When the nearest metal to an H on metal at interstitial H (charge -1) in InGaZnO₄ quenched into the amorphous state at 270 K ps⁻¹ is calculated with r2SCAN ΔSCF (remark: not checked against measurements; a learned potential made the glass; without the cell's charged background, about 0.2 eV higher per unit of positive charge; some sites include a lasting rearrangement of the glass; most sites probably have a lower form), the average Ga 2p binding energy shift for 12 sites occupied by Ga, with respect to the Ga average in the defect-free film is -0.29 eV, the minimum Ga 2p core-level binding-energy shift over 12 Ga sites (relative to the Ga mean in the defect-free film) is -0.61 eV, the Ga 2p BE shift vs. the defect-free film's Ga mean (highest of 12 sites occupied by Ga) is 0.16 eV, the ΔE_B(Ga 2p) averaged over the 5 sites with a first coordination shell of 3 O and 1 H, measured from the mean Ga value in the film without defects is -0.26 eV, the ΔE_B(Ga 2p) averaged over the 7 sites with a first coordination shell of 4 O and 1 H, measured from the mean Ga value in the film without defects is -0.32 eV and the average In 3d binding energy shift for 6 sites occupied by In, with respect to the In average in the defect-free film is -0.05 eV. When a hexagonal wurtzite ZnO(0001) slab between the O-terminated (101) surfaces of two RuO₂ electrodes shorted together (8 cation planes thick, rutile RuO2 strained to fit the film, abrupt single-domain model) is calculated with r2SCAN+rVV10 (remark: not checked against measurements; carriers spilled into the film in r2SCAN+rVV10, so barriers and fields reflect a pinned band edge, not the interface), the ratio of the out-of-plane polarization in the middle of the film to that of the bulk is 95 %. We ran unimolecular rate theory on CCSD(T)//PBE0-D3(BJ) on gaseous IrO2 (10 Pa in 100 Pa of N2) (remark: the same calculation in ωB97M-V missed its lab check on main-group rates; a large T1 diagnostic; the program warned about an electronic state) and found that its log10 of the total first-order rate constant for one-step unimolecular decomposition, in s⁻¹, at 100 °C is -58.0, its log10 of the total first-order rate constant for one-step unimolecular decomposition, in s⁻¹, at 200 °C is -43.8, its log10 of the total first-order rate constant for one-step unimolecular decomposition, in s⁻¹, at 300 °C is -34.5 and its log10 of the total first-order rate constant for one-step unimolecular decomposition, in s⁻¹, at 400 °C is -28.0. We ran TASK on Cu on Ga's site with added H near the interface of amorphous Al2O3 on amorphous InGaZnO4 (1.9 Å into the amorphous InGaZnO4 from interface 1) (remark: one site in one model; one charge is only metastable; the glass itself may hold the carrier; includes a wider rearrangement of the stack; its depth differs with its charge; the same calculation in HSE06 missed its lab check) and found that its (+3/0) charge transition level above the VBM of amorphous InGaZnO₄ is -0.18 eV and its (+2/+1) charge transition level above the VBM of amorphous InGaZnO₄ is -0.85 eV. We ran HSE06 on r2SCAN+rVV10 geometries on La on the Zr sublattice at the 180° domain boundary on (010) in polar orthorhombic ZrO₂ (Pca2_1, No. 29) (with the tetragonal pattern reversed and the polar layers in register, which is locally Pbca, charge -1, defect at (0, 0, 0) of the non-polar parent's cell, one defect per 54 Å² of wall) (remark: not checked against measurements; uncorrected for its images' field, which can attract the wall) and found that its E_bind (defect–wall, positive when attractive) is 0.083 eV and its abs(E_domain 1 − E_domain 2) of the defect is 0.002 eV. We ran DFT-r2SCAN on an interstitial O₂ molecule in amorphous In-Ga-Zn oxide (In:Ga:Zn = 4:2:3) (at a site beside a void where it rests at charge 0 as a triplet O2 molecule, with O bonded to no metal, and O bonded to In at 2.59 Å) (remark: a learned potential made the glass; not checked against measurements, and a related check on crystals missed; one site in one model) and found that its (0/2-) CTL below the CBM is 0.45 eV. We ran r2SCAN+rVV10 on bis(ethylcyclopentadienyl)ruthenium adsorbed on a full inhibitor layer of bis(dimethylamino)dimethylsilane (bound by SiMe2(NMe2)2 → SiC4H12N* + C2H6N*; 1.1 per nm²) on clean TiN(100) (1.78 nm² cell) (remark: not checked against measurements) and found that its adsorption energy of the intact molecule, negative when bound is -0.78 eV. We ran scalar-relativistic r2SCAN on an isolated neutral Cu–Ba atom pair (lowest electronic state found, the interaction energy over the bare nuclei's repulsion) (remark: not checked against measurements) and found that its Coulomb screening function at an internuclear distance of 1.3 Å is 0.00223, its Coulomb screening function at an internuclear distance of 1.4 Å is 0.00154, its Coulomb screening function at an internuclear distance of 1.5 Å is 0.00104, its Coulomb screening function at an internuclear distance of 1.6 Å is 0.000691, its Coulomb screening function at an internuclear distance of 1.8 Å is 0.000263 and its Coulomb screening function at an internuclear distance of 2 Å is 4.65e-05. When one ruthenium adatom on free-standing graphene bearing a Stone-Wales defect is calculated with HSE06+rVV10 on r2SCAN+rVV10 geometries (remark: the same calculation in r2SCAN+rVV10 missed its lab check), the adsorption energy at the most stable site, relative to the isolated atom (positive = bound) is 1.72 eV, the transition-state energy for penetration relative to the free atom is 1.40 eV, the ΔE at the most stable site, relative to an adatom on the defect-free sheet is -0.36 eV and the energy at the top of the pass-through path measured from the adatom state on the pristine monolayer is 2.76 eV. We ran HSE06-D3(BJ)//r2SCAN+rVV10 on the reaction SiH4(g) + Cl* → SiH3* + HCl(g) (exchange with a surface group; the two bonds swap partners) at a surface Si atom that is rebonded to a step on Cl-covered Si(001)-2×1 with rebonded SB steps (4.73 nm² cell) (remark: not checked against measurements) and found that its adsorption energy before reaction (negative if bound) is -0.32 eV, its reaction energy ΔE, separated reactants → separated products is 0.46 eV, its E_rxn with the gaseous product still adsorbed, relative to the separated reactants is 0.38 eV and its desorption energy E_des (gaseous product) is 0.07 eV. When Si₂ adspecies on the Al termination of RuAl(100) is calculated with r2SCAN+rVV10//rev-vdW-DF2 (remark: the same calculation in rev-vdW-DF2 missed its lab check), the formation energy relative to SiH₄(g) and H₂(g) is 0.15 eV. We ran DFT-r2SCAN on wurtzite-type GaN with boron substituted on 4.17% of the cation sites ((0001) film at +1% biaxial strain, one quasi-random Ga46B2N48 cell, uniform polarization reversal through the layered hexagonal structure) and found that its P_s along c (ΔP/2) is 132.2 μC cm⁻².